{"formula": "SiC (polytype 4H, P63mc) with 3.8×10²⁰ cm⁻³ of In impurities at 0.781% occupancy of the C sublattice", "case": "ordered neutral h-site dopants, 4 Si neighbors, undoped-host lattice (r2SCAN), site sym. 3m, w/o SOC", "xc": "LAK on r²SCAN geometries", "remark": "not checked against measurements; another form is close in energy, and other methods may prefer it", "EV(doped) − EV(undoped) with the host cores aligned [eV]": -0.041, "band-unfolding weight of the VBM state [%]": 88, "In share of the VB edge [%]": 0.2, "difference in valence band edge energy between spin channels (minority minus majority) [eV]": 0.004, "change in CBM energy due to doping, with the host atom cores as reference [eV]": -0.011, "unfolded spectral weight of the conduction band minimum [%]": 96}
{"formula": "GaP (F-43m) with Sc replacing 3.12% of the Ga atoms (7.7×10²⁰ cm⁻³)", "case": "neutral dopants in a periodic supercell, undoped r2SCAN lattice parameters, without SOC", "xc": "LAK on r²SCAN geometries", "remark": "not checked against measurements", "EV(doped) − EV(undoped) with the host cores aligned [eV]": -0.065, "band-unfolding weight of the VBM state [%]": 97, "Sc share of the VB edge [%]": 3.2, "change in CBM energy due to doping, with the host atom cores as reference [eV]": -0.180, "unfolded spectral weight of the conduction band minimum [%]": 59, "Sc character at the bottom of the conduction band [%]": 39}
{"formula": "rutile-phase GeO2 (space group P42/mnm) with 6.25% of the Ge atoms replaced by Ce (2.2×10²¹ cm⁻³)", "case": "periodic neutral doping, host r2SCAN lattice, site symmetry 2/m 2/m 2/m, without spin-orbit coupling", "xc": "TASK on r²SCAN geometries", "remark": "not checked against measurements; another form is close in energy, and other methods may prefer it", "EV(doped) − EV(undoped) with the host cores aligned [eV]": 0.005, "band-unfolding weight of the VBM state [%]": 94, "Ce share of the VB edge [%]": 0.1, "change in CBM energy due to doping, with the host atom cores as reference [eV]": 0.363, "unfolded spectral weight of the conduction band minimum [%]": 84, "Ce character at the bottom of the conduction band [%]": 0.3}
{"formula": "2H-phase MoTe2 (P63/mmc) with 6.25% substitution of N for Te (dopant density 1.6×10²¹ cm⁻³)", "case": "non-SOC calculation, bulk layered phase, ordered array of charge-neutral dopants, undoped lattice constants from r2SCAN+rVV10", "xc": "HSE06 on r²SCAN+rVV10 geometries", "remark": "not checked against measurements", "EV(doped) − EV(undoped) with the host cores aligned [eV]": -0.334, "band-unfolding weight of the VBM state [%]": 64, "N share of the VB edge [%]": 1.7, "change in CBM energy due to doping, with the host atom cores as reference [eV]": 0.195, "unfolded spectral weight of the conduction band minimum [%]": 74, "N character at the bottom of the conduction band [%]": 0.4}
{"formula": "cubic BN (F-43m) with C on 1.56% of the B sites (1.3×10²¹ cm⁻³)", "case": "periodic array of neutral dopants, at the undoped r2SCAN lattice, site symmetry 3m, no spin-orbit coupling", "xc": "TASK on r²SCAN geometries", "remark": "not checked against measurements", "EV(doped) − EV(undoped) with the host cores aligned [eV]": 0.051, "band-unfolding weight of the VBM state [%]": 86, "C share of the VB edge [%]": 0.5, "difference in valence band edge energy between spin channels (minority minus majority) [eV]": 0.041, "change in CBM energy due to doping, with the host atom cores as reference [eV]": -0.003, "unfolded spectral weight of the conduction band minimum [%]": 92}
{"formula": "N-doped InAs (F-43m, 6.25% of As sites substituted, 1.1×10²¹ cm⁻³)", "case": "periodic doping, neutral charge state, lattice vectors held at pristine r2SCAN+rVV10 values, SOC off", "xc": "LAK on r²SCAN geometries", "remark": "not checked against measurements", "EV(doped) − EV(undoped) with the host cores aligned [eV]": -0.051, "band-unfolding weight of the VBM state [%]": 91, "N share of the VB edge [%]": 2.7, "change in CBM energy due to doping, with the host atom cores as reference [eV]": -0.558, "unfolded spectral weight of the conduction band minimum [%]": 81, "N character at the bottom of the conduction band [%]": 4.5}
{"formula": "Te-doped GaSb (F-43m, 6.25% of Sb sites substituted, 1.1×10²¹ cm⁻³)", "case": "periodic doping, neutral charge state, lattice vectors held at pristine r2SCAN+rVV10 values, SOC off", "xc": "HSE06 on r²SCAN geometries", "remark": "not checked against measurements", "EV(doped) − EV(undoped) with the host cores aligned [eV]": -0.111, "band-unfolding weight of the VBM state [%]": 98, "Te share of the VB edge [%]": 3.4, "change in CBM energy due to doping, with the host atom cores as reference [eV]": -0.157, "unfolded spectral weight of the conduction band minimum [%]": 97, "Te character at the bottom of the conduction band [%]": 3.3}
{"formula": "InGaZnO4 (R3m) containing 1.4×10²¹ cm⁻³ of Pb_In defects (11.1% of In sites)", "case": "Ga/Zn layer-ordered crystal, periodic neutral dopants, pristine r2SCAN cell, no SOC", "xc": "LAK on r²SCAN geometries", "remark": "not checked against measurements; its carriers are neither clearly free nor bound", "EV(doped) − EV(undoped) with the host cores aligned [eV]": 0.007, "band-unfolding weight of the VBM state [%]": 99, "Pb share of the VB edge [%]": 0.0, "difference in valence band edge energy between spin channels (minority minus majority) [eV]": 0.007}
{"formula": "Al_Mg-doped MgZnO2 (Pmc21) at 12.5% site fraction, 2.6×10²¹ Al/cm³", "case": "ordered alloy supercell, periodic charge-neutral doping, pristine r2SCAN lattice constants, SOC not included", "xc": "TASK on r²SCAN geometries", "remark": "not checked against measurements", "EV(doped) − EV(undoped) with the host cores aligned [eV]": -0.113, "band-unfolding weight of the VBM state [%]": 93, "Al share of the VB edge [%]": 0.2, "change in CBM energy due to doping, with the host atom cores as reference [eV]": -0.313, "unfolded spectral weight of the conduction band minimum [%]": 98, "Al character at the bottom of the conduction band [%]": 2.0}
{"formula": "BAs (F-43m) with Mg on 3.12% of the B sites (1.1×10²¹ cm⁻³)", "case": "periodic array of neutral dopants, at the undoped r2SCAN lattice, no spin-orbit coupling", "xc": "LAK on r²SCAN geometries", "remark": "not checked against measurements", "EV(doped) − EV(undoped) with the host cores aligned [eV]": 0.271, "band-unfolding weight of the VBM state [%]": 79, "Mg share of the VB edge [%]": 2.0, "change in CBM energy due to doping, with the host atom cores as reference [eV]": 0.069, "unfolded spectral weight of the conduction band minimum [%]": 95, "Mg character at the bottom of the conduction band [%]": 0.6}
{"formula": "InSb (F-43m) with Sn on 1.56% of the In sites (2.3×10²⁰ cm⁻³)", "case": "periodic array of neutral dopants, at the undoped r2SCAN+rVV10 lattice, no spin-orbit coupling", "xc": "TASK on r²SCAN geometries", "remark": "not checked against measurements", "EV(doped) − EV(undoped) with the host cores aligned [eV]": -0.019, "band-unfolding weight of the VBM state [%]": 100, "Sn share of the VB edge [%]": 0.2, "change in CBM energy due to doping, with the host atom cores as reference [eV]": -0.072, "unfolded spectral weight of the conduction band minimum [%]": 95, "Sn character at the bottom of the conduction band [%]": 2.3}
{"formula": "BP (F-43m) with S replacing 1.56% of the P atoms (6.7×10²⁰ cm⁻³)", "case": "neutral dopants in a periodic supercell, undoped r2SCAN lattice parameters, without SOC", "xc": "LAK on r²SCAN geometries", "remark": "not checked against measurements", "EV(doped) − EV(undoped) with the host cores aligned [eV]": -0.038, "band-unfolding weight of the VBM state [%]": 99, "S share of the VB edge [%]": 0.4, "change in CBM energy due to doping, with the host atom cores as reference [eV]": -0.062, "unfolded spectral weight of the conduction band minimum [%]": 97, "S character at the bottom of the conduction band [%]": 3.0}
{"formula": "InGaZnO4 (R3m) with Ce on 6.25% of the Ga sites (7.7×10²⁰ cm⁻³)", "case": "crystal with Ga and Zn in separate layers, periodic array of neutral dopants, at the undoped r2SCAN lattice, no spin-orbit coupling", "xc": "TASK on r²SCAN geometries", "remark": "not checked against measurements; its carriers are neither clearly free nor bound", "EV(doped) − EV(undoped) with the host cores aligned [eV]": 0.004, "band-unfolding weight of the VBM state [%]": 96, "Ce share of the VB edge [%]": 0.1, "difference in valence band edge energy between spin channels (minority minus majority) [eV]": 0.000}
{"formula": "P-4m2 InAlP2 doped with 3.4×10^20 cm^-3 Ge on P sites (1.56% substitution)", "case": "ordered alloy supercell, periodic charge-neutral doping, pristine r2SCAN lattice constants, SOC not included", "xc": "r2SCAN", "remark": "not checked against measurements", "EV(doped) − EV(undoped) with the host cores aligned [eV]": 0.052, "band-unfolding weight of the VBM state [%]": 78, "Ge share of the VB edge [%]": 7.5, "difference in valence band edge energy between spin channels (minority minus majority) [eV]": -0.086, "change in CBM energy due to doping, with the host atom cores as reference [eV]": 0.010, "unfolded spectral weight of the conduction band minimum [%]": 99}
{"formula": "I-doped ZnSe (F-43m, 6.25% of Se sites substituted, 1.4×10²¹ cm⁻³)", "case": "neutral dopants in a periodic supercell, undoped r2SCAN lattice parameters, without SOC", "xc": "HSE06 on r²SCAN geometries", "remark": "not checked against measurements", "EV(doped) − EV(undoped) with the host cores aligned [eV]": -0.098, "band-unfolding weight of the VBM state [%]": 97, "I share of the VB edge [%]": 3.5, "change in CBM energy due to doping, with the host atom cores as reference [eV]": -0.150, "unfolded spectral weight of the conduction band minimum [%]": 96, "I character at the bottom of the conduction band [%]": 1.8}
{"formula": "diamond (Fd-3m) with Te on 3.12% of the C sites (5.5×10²¹ cm⁻³)", "case": "periodic array of neutral dopants, at the undoped r2SCAN lattice, site symmetry 3m, no spin-orbit coupling", "xc": "HSE06 on r²SCAN geometries", "remark": "not checked against measurements; another form is close in energy, and other methods may prefer it", "EV(doped) − EV(undoped) with the host cores aligned [eV]": 0.143, "band-unfolding weight of the VBM state [%]": 83, "Te share of the VB edge [%]": 11}